Compound & Space group & Case & Method & Remark & Mean electron mass [electron masses] \\
\hline
PbTaSbO6 & F-43m & - & LAK & - & 0.35 \\
Hf2ZrTiO8 & Pmm2 & - & DFT-r2SCAN & doubtful & 3.35 \\
Na2Zn2O3 & P43212 & -1% biaxial strain in the (100) plane & DFT (LDA) & - & 0.25 \\
triclinic K$_{2}$Li$_{8}$NbO$_{10}$Sb & P1 & - & LDA+U & - & 0.84 \\
orthorhombic Ba$_{4}$O$_{15}$PbZr$_{5}$ & Cmmm & - & r²SCAN+rVV10 & - & 0.55 \\
monoclinic GeO$_{6}$Si$_{2}$ & C2 & +3% biaxial strain in the (001) plane & DFT (LDA) & - & 0.54 \\
orthorhombic As$_{3}$N$_{5}$ & Imm2 & +2.4% biaxial strain in the (100) plane, other dimensions held & DFT-PBEsol & - & 0.25 \\
Tl2ClI & Amm2 & - & DFT (LDA) & - & 0.49 \\